Computed values

Task: estimate the r2SCAN result for ZrW2 on 6H-SiC(000-1).
Answer: interface energy 0.95 J/m²